Relaxed structures from a DFT study of interstitial Si near the interface of SiO2 on Si(001) (model 3)

They can include metastable forms and reference structures, such as a clean host or a free molecule. Learned potentials proposed many of the starting structures, and made any amorphous part.

A periodic cell (H6O69Si134), relaxed in r2SCAN:
209
Lattice="10.8886 0 0 0 10.8886 0 0.5359 0.1607 30.0152" pbc="T T T"
O 2.803 8.156 0.143
O 8.308 2.671 0.235
Si 4.436 4.031 0.622
Si 1.657 7.046 0.575
Si 3.93 9.267 0.624
Si 1.292 1.247 0.7
Si 9.147 9.051 0.74
Si 7.257 1.514 0.769
Si 9.424 3.747 0.808
Si 7.449 7.342 0.759
Si 2.847 5.374 1.814
Si 5.58 8.18 1.942
Si 8.321 5.488 1.961
Si 0.098 8.159 1.954
Si 2.838 10.895 1.959
Si 0.051 2.601 2.148
Si 5.682 2.711 2.066
Si 8.318 10.809 2.089
Si 4.222 1.353 3.337
Si 1.497 4.071 3.298
Si 4.219 6.739 3.253
Si 1.452 9.543 3.329
Si 6.977 4.141 3.39
Si 9.71 6.766 3.371
Si 6.843 9.549 3.402
Si 9.636 1.256 3.503
Si 2.852 8.141 4.624
Si 2.854 2.729 4.685
Si 8.296 2.728 4.749
Si 0.171 5.42 4.725
Si 5.557 5.456 4.715
Si 8.281 8.157 4.685
Si 5.537 0.025 4.768
Si 0.147 10.838 4.802
Si 1.496 1.374 6.084
Si 6.913 1.395 6.107
Si 4.202 4.094 6.073
Si 9.679 4.074 6.09
Si 1.515 6.816 6.059
Si 6.923 6.822 6.073
Si 4.168 9.51 6.058
Si 9.626 9.499 6.103
Si 2.859 5.468 7.445
Si 8.296 5.451 7.418
Si 5.556 8.189 7.432
Si 11.018 8.156 7.431
Si 2.836 10.891 7.433
Si 8.285 10.909 7.449
Si 0.136 2.723 7.461
Si 5.562 2.759 7.454
Si 4.189 1.389 8.777
Si 9.643 1.382 8.831
Si 1.495 4.1 8.802
Si 6.935 4.122 8.811
Si 4.211 6.839 8.824
Si 9.657 6.803 8.786
Si 1.463 9.545 8.8
Si 6.899 9.567 8.8
Si 5.534 0.065 10.149
Si 8.28 8.18 10.109
Si 2.863 2.752 10.163
Si 8.282 2.768 10.191
Si 5.587 5.486 10.182
Si 11.016 5.452 10.152
Si 2.834 8.214 10.176
Si 11.011 10.908 10.182
Si 1.506 1.397 11.525
Si 6.853 1.441 11.529
Si 4.223 4.122 11.536
Si 1.484 6.809 11.513
Si 6.951 6.864 11.536
Si 9.605 9.531 11.486
Si 4.174 9.627 11.531
Si 9.667 4.13 11.553
Si 10.95 8.136 12.826
Si 5.574 8.278 12.829
Si 8.195 10.898 12.785
Si 11.057 2.762 12.876
Si 2.882 5.488 12.891
Si 8.315 5.511 12.923
Si 2.841 0.089 12.963
Si 5.54 2.81 12.983
Si 9.579 1.359 14.049
Si 1.409 9.492 14.132
Si 4.261 6.928 14.189
Si 1.546 4.116 14.269
Si 6.952 4.2 14.319
Si 9.655 6.861 14.337
Si 6.864 9.628 14.257
Si 4.179 1.477 14.413
Si 10.863 10.823 15.389
Si 8.37 2.735 15.505
Si 2.809 8.229 15.5
Si 11.078 5.463 15.63
Si 5.732 5.773 15.626
Si 8.264 8.315 15.608
Si 5.572 0.111 15.725
Si 3.024 3.034 15.821
O 1.022 0.993 16.08
Si 10.058 3.718 16.806
Si 4.21 4.692 16.933
Si 1.79 6.647 16.901
Si 3.975 9.689 16.882
Si 9.379 9.871 16.927
Si 7.263 1.293 16.976
Si 6.883 7.213 17.124
Si 0.769 2.07 17.268
O 2.288 2.666 17.301
O 8.334 0.141 17.471
O 3.005 5.689 17.452
H 3.044 10.599 17.607
H 9.541 4.076 18.143
O 1.102 7.357 18.196
O 9.977 9.107 18.25
O 6.845 2.233 18.262
O 5.005 4.139 18.252
Si 5.357 8.557 18.336
O 11.127 1.221 18.544
O 9.587 6.516 18.826
Si 10.619 7.775 18.93
Si 6.317 3.58 19.002
Si 7.969 6.317 19.024
O 7.471 4.739 19.167
O 6.022 9.824 19.167
O 4.763 7.531 19.481
Si 10.912 1.248 20.147
O 7.689 7.104 20.442
O 5.881 3.187 20.509
O 10.988 8.157 20.456
O 4.703 0.813 20.601
O 9.338 1.21 20.576
O 0.719 2.609 20.627
Si 5.673 10.409 20.641
O 0.696 10.782 20.75
O 3.288 2.956 21.043
Si 4.618 7.675 21.099
Si 4.731 2.298 21.247
O 7.044 10.892 21.316
O 1.635 4.963 21.424
Si 10.928 9.456 21.421
O 3.112 7.236 21.493
O 4.918 9.233 21.468
Si 1.8 3.34 21.567
Si 8.575 0.279 21.677
O 9.37 9.762 21.751
Si 7.26 6.458 21.927
O 5.644 6.74 21.932
Si 8.378 4.343 21.979
Si 2.402 6.057 22.337
O 5.142 2.244 22.817
O 0.814 9.145 22.792
O 7.362 3.647 23.049
O 8.594 1.008 23.115
O 1.5 2.792 23.053
O 3.548 5.215 23.114
O 7.826 7.16 23.33
O 1.418 6.69 23.45
Si 6.136 3.002 23.849
H 1.925 3.196 23.818
Si 0.744 8.059 23.983
O 10.121 7.741 24.399
Si 8.05 0.937 24.63
Si 3.957 4.986 24.648
O 5.323 4.133 24.663
Si 8.669 7.149 24.72
O 6.82 1.969 24.887
O 7.434 10.354 24.899
O 2.726 4.117 25.272
O 1.5 8.661 25.257
O 8.812 5.648 25.369
O 4.124 6.399 25.393
O 9.32 1.297 25.563
O 5.49 8.656 25.79
O 7.996 8.05 25.899
Si 6.966 9.295 26.023
H 2.996 10.547 26.032
O 0.779 2.581 26.146
Si 4.569 7.508 26.484
Si 2.239 9.38 26.496
Si 10.178 2.13 26.643
Si 2.053 3.471 26.594
O 9.379 3.512 26.948
Si 9.021 5.098 26.89
O 3.269 8.257 27.095
O 3.165 2.537 27.296
O 5.365 4.043 27.418
O 6.969 10.081 27.448
O 1.663 4.675 27.591
O 10.239 5.95 27.575
O 5.402 6.717 27.629
O 1.145 9.88 27.586
O 5.39 1.345 27.745
O 7.658 5.315 27.728
O 10.395 1.118 27.896
Si 4.603 2.729 28.004
Si 6.096 5.331 28.103
Si 0.592 5.464 28.508
Si 6.175 11.028 28.496
Si 11.055 10.69 28.59
O 9.931 9.672 29.174
O 1.382 6.665 29.254
H 7.7 7.26 29.34
O 5.108 10.106 29.293
O 7.223 0.852 29.492
O 4.416 3.045 29.587
O 10.867 4.423 29.572
H 2.324 2.324 29.683
O 5.899 5.205 29.715
O 0.963 0.261 29.918

A periodic cell (H6O69Si134), relaxed in r2SCAN:
209
Lattice="10.8886 0 0 0 10.8886 0 0.5359 0.1607 30.0152" pbc="T T T"
O 2.83 8.164 0.145
O 8.339 2.672 0.23
Si 4.423 4.062 0.601
Si 1.681 7.064 0.594
Si 3.953 9.283 0.618
Si 1.296 1.262 0.714
Si 7.27 1.522 0.748
Si 9.149 9.063 0.745
Si 9.454 3.743 0.817
Si 7.46 7.347 0.764
Si 2.849 5.38 1.832
Si 5.591 8.185 1.945
Si 5.69 2.731 2.034
Si 8.338 5.489 1.955
Si 0.107 8.173 1.956
Si 2.847 10.898 1.957
Si 8.316 10.817 2.091
Si 0.063 2.602 2.174
Si 4.236 1.365 3.321
Si 1.505 4.075 3.316
Si 4.232 6.74 3.259
Si 1.465 9.546 3.334
Si 6.989 4.137 3.382
Si 9.722 6.768 3.37
Si 6.85 9.55 3.408
Si 9.641 1.249 3.512
Si 2.86 8.137 4.631
Si 2.867 2.724 4.688
Si 0.174 5.42 4.733
Si 5.57 5.449 4.716
Si 8.289 8.151 4.688
Si 5.54 0.027 4.763
Si 8.3 2.722 4.753
Si 0.155 10.83 4.809
Si 1.508 1.366 6.087
Si 6.919 1.385 6.11
Si 4.215 4.085 6.075
Si 9.685 4.067 6.095
Si 1.523 6.808 6.067
Si 6.935 6.811 6.079
Si 4.177 9.508 6.06
Si 9.636 9.486 6.109
Si 8.303 5.436 7.429
Si 2.866 5.452 7.448
Si 0.133 8.141 7.441
Si 5.562 8.179 7.435
Si 2.842 10.879 7.441
Si 0.143 2.71 7.463
Si 5.566 2.743 7.459
Si 8.29 10.893 7.452
Si 4.196 1.374 8.789
Si 9.65 1.362 8.832
Si 1.503 4.082 8.809
Si 6.943 4.096 8.816
Si 4.218 6.822 8.825
Si 9.664 6.786 8.799
Si 1.47 9.527 8.805
Si 6.907 9.55 8.809
Si 8.281 8.157 10.125
Si 2.866 2.731 10.176
Si 8.287 2.736 10.198
Si 11.022 5.427 10.162
Si 5.594 5.462 10.179
Si 2.837 8.189 10.18
Si 5.542 10.934 10.16
Si 11.013 10.882 10.184
Si 1.505 1.367 11.53
Si 4.238 4.102 11.541
Si 1.491 6.781 11.525
Si 6.951 6.827 11.545
Si 9.612 9.506 11.498
Si 4.181 9.598 11.531
Si 6.868 1.407 11.553
Si 9.667 4.099 11.557
Si 10.944 8.099 12.836
Si 5.567 8.237 12.831
Si 8.204 10.854 12.82
Si 11.047 2.726 12.879
Si 2.901 5.465 12.901
Si 8.312 5.469 12.935
Si 5.557 2.794 12.991
Si 2.84 10.939 12.958
Si 9.573 1.337 14.084
Si 1.409 9.451 14.133
Si 1.552 4.08 14.245
Si 4.261 6.913 14.224
Si 9.647 6.815 14.35
Si 6.873 9.543 14.273
Si 4.191 1.44 14.384
Si 6.954 4.183 14.363
Si 10.865 10.775 15.389
Si 2.786 8.196 15.537
Si 8.36 2.704 15.56
Si 11.095 5.423 15.609
Si 5.749 5.786 15.676
Si 8.244 8.214 15.673
Si 5.573 10.942 15.68
Si 3.037 2.999 15.773
O 1.054 0.91 16.087
Si 10.107 3.675 16.795
Si 4.199 4.658 16.89
Si 1.768 6.595 16.935
Si 3.976 9.68 16.868
Si 9.387 9.794 16.92
Si 7.244 1.184 16.962
Si 0.81 2.026 17.238
O 2.328 2.618 17.262
Si 6.877 7.169 17.297
O 2.993 5.634 17.456
O 8.333 10.942 17.455
H 3.068 10.612 17.594
O 5.007 4.037 18.16
H 9.736 4.06 18.169
O 9.982 9.037 18.248
O 6.727 2.019 18.271
O 1.046 7.231 18.254
Si 5.335 8.605 18.376
O 11.162 1.219 18.536
Si 6.304 3.446 18.91
O 7.577 4.469 18.876
O 9.527 6.5 19.03
Si 10.597 7.736 18.999
Si 7.966 6.03 19.17
O 5.978 9.894 19.186
O 4.666 7.635 19.524
Si 10.914 1.303 20.13
O 5.864 3.258 20.438
O 9.329 1.282 20.52
O 10.993 8.217 20.492
O 4.666 0.942 20.587
O 0.691 2.686 20.595
Si 5.618 10.528 20.642
O 7.698 6.115 20.847
O 0.711 10.859 20.769
O 3.263 3.078 21.023
Si 4.475 7.85 21.133
Si 4.714 2.43 21.215
O 7.005 0.13 21.302
O 1.573 5.048 21.384
O 4.719 9.432 21.442
Si 10.933 9.538 21.434
Si 1.767 3.429 21.535
O 2.987 7.358 21.51
Si 8.554 0.37 21.629
O 9.378 9.871 21.731
Si 7.161 7.555 21.837
O 5.573 7.018 21.983
Si 8.499 5.033 22.289
Si 2.319 6.133 22.321
O 5.172 2.443 22.775
O 7.219 4.138 22.771
O 0.798 9.222 22.821
O 1.467 2.879 23.021
O 8.621 1.112 23.061
O 3.485 5.301 23.078
O 7.873 6.651 23.263
O 1.335 6.726 23.455
Si 6.187 3.314 23.693
H 1.923 3.258 23.78
Si 0.67 8.101 23.973
O 10.011 7.799 24.272
Si 8.049 1.121 24.563
O 5.34 4.336 24.616
Si 3.925 5.096 24.607
O 6.985 2.332 24.706
Si 8.635 7.104 24.677
O 7.291 10.602 24.883
O 2.745 4.167 25.254
O 4.031 6.52 25.345
O 1.355 8.631 25.317
O 9.315 1.374 25.541
O 8.85 5.701 25.466
O 7.853 8.148 25.634
O 5.399 8.784 25.741
Si 6.882 9.426 25.917
H 2.881 10.558 25.924
O 0.776 2.631 26.138
Si 4.525 7.597 26.442
Si 2.167 9.405 26.479
Si 10.178 2.175 26.641
Si 2.061 3.517 26.569
O 9.384 3.547 27.004
Si 9.022 5.128 26.977
O 3.234 8.328 27.092
O 3.164 2.571 27.275
O 5.352 4.083 27.391
O 6.959 10.095 27.402
O 5.401 6.773 27.538
O 1.663 4.72 27.567
O 1.13 9.927 27.608
O 5.402 1.375 27.723
O 10.224 5.98 27.681
O 7.636 5.353 27.766
O 10.379 1.147 27.882
Si 4.605 2.759 27.978
Si 6.056 5.388 28.073
Si 6.187 0.161 28.47
Si 0.619 5.473 28.542
Si 11.032 10.73 28.601
O 9.914 9.702 29.181
O 1.415 6.673 29.275
H 7.703 7.276 29.345
O 5.131 10.13 29.287
O 7.25 0.868 29.457
O 4.425 3.068 29.563
O 10.938 4.401 29.601
H 2.344 2.335 29.701
O 5.817 5.285 29.681
O 0.928 0.306 29.932

A periodic cell (H6O69Si134), relaxed in r2SCAN:
209
Lattice="10.8886 0 0 0 10.8886 0 0.5359 0.1607 30.0152" pbc="T T T"
O 2.832 8.182 0.181
O 8.355 2.704 0.266
Si 1.686 7.088 0.643
Si 1.305 1.27 0.73
Si 4.398 4.082 0.654
Si 9.161 9.092 0.739
Si 3.935 9.312 0.674
Si 7.271 1.584 0.816
Si 7.469 7.373 0.765
Si 9.485 3.758 0.854
Si 2.832 5.392 1.875
Si 2.833 0.024 2.006
Si 8.349 5.513 1.958
Si 0.102 8.2 1.98
Si 5.596 8.197 1.953
Si 5.684 2.77 2.086
Si 8.318 10.834 2.1
Si 0.066 2.59 2.205
Si 4.238 1.377 3.349
Si 1.499 4.072 3.342
Si 4.237 6.751 3.273
Si 7.001 4.17 3.404
Si 9.723 6.782 3.383
Si 1.456 9.556 3.369
Si 6.856 9.557 3.414
Si 9.639 1.247 3.536
Si 2.859 8.139 4.643
Si 2.866 2.727 4.709
Si 0.166 5.421 4.743
Si 5.572 5.464 4.732
Si 8.287 8.157 4.696
Si 5.542 0.026 4.773
Si 8.297 2.728 4.761
Si 0.148 10.832 4.837
Si 1.508 1.365 6.1
Si 6.919 1.383 6.113
Si 4.218 4.087 6.081
Si 9.683 4.065 6.102
Si 1.523 6.802 6.069
Si 6.935 6.818 6.089
Si 4.178 9.505 6.066
Si 9.63 9.481 6.12
Si 2.863 5.445 7.447
Si 8.297 5.431 7.428
Si 11.018 8.129 7.438
Si 5.559 8.174 7.439
Si 2.84 10.87 7.442
Si 0.139 2.704 7.466
Si 5.562 2.735 7.456
Si 8.284 10.886 7.453
Si 9.648 1.348 8.825
Si 4.196 1.362 8.782
Si 1.503 4.069 8.803
Si 6.94 4.083 8.806
Si 4.216 6.808 8.818
Si 9.662 6.772 8.792
Si 1.468 9.512 8.796
Si 6.905 9.54 8.806
Si 11.016 5.408 10.147
Si 8.277 8.14 10.113
Si 5.539 10.919 10.15
Si 2.863 2.712 10.164
Si 8.28 2.718 10.18
Si 5.587 5.44 10.165
Si 2.831 8.17 10.164
Si 11.008 10.861 10.17
Si 1.501 1.341 11.508
Si 6.87 1.387 11.535
Si 4.236 4.074 11.527
Si 9.661 4.074 11.531
Si 1.487 6.757 11.5
Si 6.949 6.799 11.521
Si 9.611 9.483 11.483
Si 4.176 9.575 11.506
Si 11.033 2.693 12.847
Si 10.942 8.067 12.811
Si 5.559 8.205 12.794
Si 8.205 10.835 12.799
Si 2.888 5.434 12.871
Si 8.306 5.434 12.906
Si 2.834 10.907 12.929
Si 5.554 2.759 12.972
Si 9.577 1.309 14.071
Si 1.407 9.419 14.101
Si 1.534 4.042 14.202
Si 4.249 6.88 14.178
Si 6.867 9.51 14.225
Si 6.954 4.143 14.334
Si 9.646 6.772 14.312
Si 4.187 1.393 14.354
Si 10.868 10.732 15.365
Si 8.354 2.666 15.546
Si 2.781 8.159 15.498
Si 11.081 5.371 15.577
Si 5.731 5.746 15.612
Si 8.241 8.18 15.605
Si 5.556 10.876 15.646
Si 3.017 2.954 15.713
O 1.066 0.826 16.103
Si 10.118 3.614 16.773
Si 4.178 4.611 16.811
Si 7.234 1.11 16.906
Si 1.764 6.548 16.876
Si 3.967 9.614 16.86
Si 9.384 9.736 16.871
Si 0.822 1.974 17.221
O 2.334 2.58 17.215
Si 6.871 7.125 17.192
O 2.991 5.594 17.401
O 8.334 10.885 17.41
H 3.073 10.551 17.595
O 4.955 3.926 18.063
O 6.681 1.911 18.219
H 9.811 3.99 18.167
O 1.057 7.189 18.197
O 9.983 8.983 18.199
Si 5.368 8.534 18.335
O 11.187 1.213 18.551
O 7.56 4.383 18.56
Si 6.294 3.384 18.769
O 9.515 6.423 18.863
Si 10.581 7.654 18.917
Si 7.948 5.932 18.976
O 6.014 9.845 19.121
O 4.795 7.545 19.529
Si 10.916 1.245 20.141
O 5.912 3.276 20.324
O 4.665 0.985 20.445
O 10.968 8.093 20.429
O 9.325 1.242 20.518
Si 5.586 10.558 20.519
O 7.619 5.936 20.584
O 0.72 2.592 20.672
O 0.646 10.75 20.738
O 3.3 3.115 20.948
Si 4.755 2.462 21.108
Si 4.483 7.862 21.091
O 6.962 0.134 21.223
O 4.644 9.473 21.294
O 1.574 5.003 21.414
O 3.006 7.314 21.437
Si 10.838 9.418 21.352
Si 1.818 3.388 21.542
O 9.246 9.712 21.515
Si 8.521 0.276 21.562
Si 8.355 5.115 21.868
O 5.563 7.212 22.13
Si 2.338 6.117 22.301
O 7.16 4.279 22.622
O 5.232 2.452 22.659
O 0.632 9.157 22.785
Si 6.662 8.141 22.944
O 8.674 0.885 23.045
O 1.624 2.824 23.041
O 3.53 5.327 23.066
O 1.368 6.731 23.433
Si 6.237 3.355 23.568
H 2.043 3.264 23.788
O 7.5 6.984 23.792
Si 0.624 8.057 23.964
O 9.994 7.679 24.315
Si 8.126 1.129 24.537
O 7.104 2.378 24.523
O 5.371 4.287 24.569
Si 3.998 5.117 24.589
Si 8.623 7.185 24.962
O 7.368 10.688 25.079
O 2.797 4.251 25.279
O 4.196 6.55 25.3
O 1.345 8.638 25.274
O 9.404 1.481 25.462
O 8.809 5.73 25.641
O 5.587 8.768 25.794
H 2.867 10.569 25.856
O 8.129 8.312 26.03
O 0.804 2.722 26.132
Si 7.017 9.496 26.111
Si 4.627 7.615 26.437
Si 2.185 9.402 26.425
Si 10.227 2.213 26.633
Si 2.085 3.598 26.579
O 3.301 8.351 27.002
O 9.41 3.541 27.095
Si 9.018 5.112 27.117
O 3.154 2.63 27.303
O 5.337 4.131 27.427
O 1.676 4.797 27.575
O 5.441 6.796 27.58
O 1.176 9.894 27.594
O 6.96 10.154 27.582
O 5.382 1.423 27.745
O 10.434 1.125 27.82
O 10.205 5.984 27.816
O 7.641 5.298 27.93
Si 4.591 2.807 28.011
Si 6.053 5.407 28.149
Si 6.14 0.244 28.566
Si 0.644 5.489 28.605
Si 11.081 10.724 28.573
O 9.952 9.72 29.177
O 1.431 6.7 29.321
H 7.705 7.306 29.348
O 5.06 10.226 29.358
O 7.187 0.97 29.542
O 4.424 3.094 29.599
O 11.023 4.383 29.662
O 5.765 5.332 29.747
H 2.368 2.373 29.756
O 0.98 0.322 29.893

A periodic cell (H6O69Si134), relaxed in r2SCAN:
209
Lattice="10.8886 0 0 0 10.8886 0 0.5359 0.1607 30.0152" pbc="T T T"
O 2.819 8.204 0.14
O 8.332 2.713 0.238
Si 4.414 4.125 0.633
Si 1.667 7.111 0.603
Si 3.936 9.327 0.625
Si 1.3 1.303 0.728
Si 9.156 9.104 0.745
Si 7.262 1.57 0.77
Si 9.445 3.784 0.829
Si 7.465 7.388 0.769
Si 2.828 5.422 1.847
Si 5.586 8.222 1.939
Si 2.839 0.042 1.975
Si 8.336 5.527 1.968
Si 0.103 8.213 1.972
Si 5.689 2.782 2.052
Si 8.313 10.853 2.093
Si 0.054 2.634 2.181
Si 4.239 1.397 3.329
Si 1.5 4.099 3.326
Si 4.231 6.774 3.261
Si 6.995 4.173 3.401
Si 9.725 6.797 3.38
Si 1.465 9.575 3.352
Si 6.851 9.576 3.408
Si 9.64 1.276 3.52
Si 2.863 8.161 4.638
Si 2.866 2.747 4.693
Si 0.173 5.442 4.741
Si 5.567 5.479 4.721
Si 8.288 8.175 4.689
Si 5.543 0.051 4.765
Si 8.302 2.746 4.761
Si 0.153 10.855 4.818
Si 1.513 1.384 6.093
Si 6.924 1.401 6.113
Si 4.218 4.104 6.077
Si 9.69 4.082 6.102
Si 1.53 6.824 6.07
Si 6.939 6.832 6.083
Si 4.184 9.526 6.064
Si 9.637 9.502 6.112
Si 8.305 5.449 7.428
Si 2.87 5.464 7.448
Si 0.137 8.152 7.437
Si 5.566 8.193 7.436
Si 2.846 10.891 7.441
Si 0.147 2.722 7.466
Si 5.569 2.756 7.455
Si 8.293 10.905 7.452
Si 4.205 1.381 8.785
Si 9.658 1.366 8.831
Si 1.513 4.088 8.808
Si 6.95 4.101 8.812
Si 4.226 6.827 8.823
Si 9.673 6.79 8.795
Si 1.478 9.53 8.801
Si 6.916 9.556 8.81
Si 8.291 8.158 10.117
Si 2.875 2.732 10.169
Si 8.293 2.736 10.189
Si 11.029 5.428 10.155
Si 5.6 5.461 10.173
Si 2.843 8.19 10.172
Si 5.549 10.937 10.153
Si 11.02 10.88 10.177
Si 1.518 1.359 11.517
Si 6.88 1.402 11.545
Si 4.248 4.094 11.536
Si 9.679 4.091 11.545
Si 1.502 6.776 11.516
Si 6.965 6.82 11.532
Si 9.626 9.498 11.494
Si 4.191 9.594 11.521
Si 10.96 8.089 12.829
Si 5.58 8.228 12.81
Si 8.217 10.846 12.808
Si 11.057 2.71 12.861
Si 2.907 5.454 12.889
Si 8.324 5.456 12.917
Si 2.85 10.928 12.946
Si 5.564 2.777 12.983
Si 9.598 1.313 14.074
Si 1.428 9.438 14.128
Si 1.561 4.057 14.227
Si 4.278 6.901 14.2
Si 6.972 4.159 14.341
Si 9.663 6.792 14.332
Si 6.888 9.528 14.255
Si 4.2 1.416 14.379
Si 10.88 10.748 15.391
Si 8.38 2.679 15.537
Si 2.812 8.18 15.523
Si 11.102 5.391 15.594
Si 5.759 5.759 15.639
Si 8.261 8.195 15.645
Si 5.586 10.913 15.673
Si 3.04 2.974 15.758
O 1.066 0.873 16.11
Si 10.113 3.645 16.791
Si 7.269 1.154 16.931
Si 4.211 4.634 16.854
Si 1.788 6.566 16.893
Si 4.005 9.643 16.886
Si 9.401 9.754 16.917
Si 0.822 2.002 17.246
O 2.337 2.603 17.256
Si 6.909 7.119 17.251
O 3.015 5.616 17.432
O 8.341 10.904 17.451
H 3.107 10.565 17.639
O 5.014 4.01 18.129
O 6.746 1.986 18.243
H 9.712 4.02 18.16
O 1.069 7.207 18.21
O 9.983 8.994 18.257
Si 5.372 8.521 18.363
O 11.199 1.202 18.562
Si 6.298 3.404 18.881
O 7.548 4.448 18.925
O 9.55 6.427 18.955
Si 10.609 7.665 18.959
Si 7.973 6.016 19.131
O 5.997 9.755 19.289
O 4.73 7.522 19.516
Si 10.889 1.181 20.14
O 5.806 3.136 20.383
O 9.292 1.088 20.479
O 11.029 8.081 20.469
O 4.675 0.788 20.702
O 0.611 2.535 20.743
O 7.7 6.328 20.724
Si 5.651 10.408 20.718
O 0.682 10.721 20.752
O 3.214 2.905 21.023
Si 4.481 7.579 21.106
Si 4.696 2.333 21.229
O 2.965 7.139 21.385
Si 10.926 9.386 21.415
O 7.02 10.801 21.436
O 1.527 4.876 21.489
Si 8.591 0.193 21.644
Si 1.746 3.26 21.622
O 4.794 9.193 21.552
O 9.347 9.653 21.688
O 5.495 6.686 21.96
Si 6.991 6.1 22.168
Si 2.301 6.007 22.345
O 6.966 4.542 22.62
O 5.209 2.504 22.753
O 0.809 9.139 22.81
O 8.765 0.949 23.049
O 1.542 2.705 23.121
O 3.492 5.226 23.112
O 7.644 6.955 23.381
Si 4.084 9.687 23.364
O 1.355 6.66 23.466
Si 6.204 3.473 23.589
H 1.999 3.12 23.861
Si 0.655 8.021 23.975
O 9.989 7.69 24.157
O 7.223 2.544 24.426
Si 8.116 1.198 24.501
O 5.342 4.319 24.664
Si 3.927 5.083 24.655
Si 8.572 7.19 24.691
O 7.235 10.779 24.925
O 2.743 4.178 25.303
O 4.063 6.521 25.356
O 1.213 8.549 25.38
O 9.341 1.437 25.523
O 8.726 5.791 25.506
O 7.986 8.345 25.68
O 5.469 8.814 25.668
H 2.758 10.541 25.729
Si 6.92 9.542 25.928
O 0.766 2.683 26.179
Si 4.554 7.652 26.397
Si 2.112 9.409 26.415
Si 2.045 3.56 26.625
Si 10.163 2.232 26.659
O 9.355 3.603 26.993
Si 8.976 5.184 26.991
O 3.265 8.414 27.014
O 3.137 2.614 27.341
O 5.292 4.174 27.415
O 6.92 10.162 27.426
O 5.427 6.864 27.524
O 1.649 4.787 27.588
O 1.151 9.999 27.576
O 5.406 1.459 27.728
O 10.198 6.026 27.675
O 7.611 5.37 27.827
O 10.349 1.183 27.884
Si 4.591 2.828 28.012
Si 6.028 5.464 28.099
Si 6.159 0.234 28.493
Si 0.589 5.533 28.553
Si 11.043 10.775 28.589
O 9.945 9.731 29.178
O 1.382 6.736 29.284
H 7.716 7.31 29.35
O 5.091 10.208 29.297
O 7.231 0.919 29.48
O 4.442 3.116 29.599
O 10.915 4.452 29.605
H 2.367 2.396 29.745
O 5.764 5.377 29.701
O 0.953 0.361 29.905
